Simulation summary

Pt4AlTlP3I3 (space group P3m1) / PBEsol / lattice constant a: 7.338 Å / lattice constant c: 5.512 Å / density: 9.595 g/cm³ / mean distance to the nearest neighbour: 2.514 Å / shortest distance from Tl to its first shell of neighbours: 2.895 Å / longest distance from Tl to its first shell of neighbours: 2.990 Å